With HSE, we obtain for a (10-11)-oriented film of BiFr2F6 (about 8 Å thick (on the ordered crystal's own axes), with Br for the outermost F) a calculated band gap of 0.00 eV.
Calculations on NbZr2HfN4 (R3m) with HSE yield a calculated band gap of 0.00 eV.